Calculated properties

When the reaction O-Hf(NEtMe)3* + MeNH2 → O-Hf(NHMe)(NEtMe)2* + HNEtMe (co-reactant's ligand exchange; following O-H* + Hf(NEtMe)4 → O-Hf(NEtMe)3* + HNEtMe; the grafted Hf is bonded to one O and one OH of the surface) on hydroxylated α-cristobalite SiO2(101) with 4.9 single silanols per nm² (lateral cell area of 1.63 nm²) is calculated with r2SCAN+rVV10 (remark: not checked against measurements; includes a rearrangement after desorption; other bonds change too), the desorption energy of the gaseous product is -0.49 eV.